Within DD-r2SCANH with spin-orbit coupling, Cu7PS6 (space group P213) is found to have an offset of the lowest direct gap above the band gap computed with DD-r²SCANH of 0.00 eV.
RbNdW2O8 (space group C2/c) was studied in DD-r2SCANH (remark: 4f levels left out), where its offset of the lowest direct gap above the band gap computed with DD-r²SCANH equals 0.02 eV.
monoclinic Cd<sub>3</sub>Te<sub>2</sub>Se (space group Cc, #9) was studied in DD-r2SCANH with spin-orbit coupling, where its offset of the lowest direct gap above the band gap computed with DD-r²SCANH equals 0.00 eV.
Within DD-r2SCANH, monoclinic AlV<sub>3</sub>O<sub>9</sub> (space group C2/c, #15) is found to have an offset of the lowest direct gap above the band gap computed with DD-r²SCANH of 0.00 eV.
Within DD-r2SCANH with spin-orbit coupling, delta-SrSiO<sub>3</sub> is found to have an offset of the lowest direct gap above the band gap computed with DD-r²SCANH of 0.00 eV.
Ba2ZnGe2O7 (space group P-421m) was studied in DD-r2SCANH with spin-orbit coupling, where its offset of the lowest direct gap above the band gap computed with DD-r²SCANH equals 0.09 eV.
orthorhombic Ta<sub>2</sub>O<sub>5</sub> (space group Pmmn, #59) was studied in DD-r2SCANH with spin-orbit coupling, where its offset of the lowest direct gap above the band gap computed with DD-r²SCANH equals 0.63 eV.
inverse spinel MgIn<sub>2</sub>O<sub>4</sub> (space group Imma, #74) was studied in DD-r2SCANH with spin-orbit coupling, where its offset of the lowest direct gap above the band gap computed with DD-r²SCANH equals 0.00 eV.
Within DD-r2SCANH, rock-salt CaO is found to have an offset of the lowest direct gap above the band gap computed with DD-r²SCANH of 0.43 eV.
Within DD-r2SCANH with spin-orbit coupling, monoclinic Ca<sub>2</sub>Ga<sub>2</sub>GeO<sub>7</sub> (space group P2<sub>1</sub>, #4) is found to have an offset of the lowest direct gap above the band gap computed with DD-r²SCANH of 0.10 eV.
Ba2MoO3F4 (space group Cc) was studied in DD-r2SCANH with spin-orbit coupling, where its offset of the lowest direct gap above the band gap computed with DD-r²SCANH equals 0.00 eV.
Within DD-r2SCANH with spin-orbit coupling, spinel Mg<sub>2</sub>GeO<sub>4</sub> is found to have an offset of the lowest direct gap above the band gap computed with DD-r²SCANH of 0.00 eV.
Within DD-r2SCANH with spin-orbit coupling, ZrWO5 (space group C2/c) is found to have an offset of the lowest direct gap above the band gap computed with DD-r²SCANH of 0.04 eV.